[HSE06 hybrid DFT] Zr₂VAl₃ (space group #166), uniaxial strain ε = +2.4% along [0001] (remark: without LO-TO splitting): highest zone-center phonon = 456 cm-1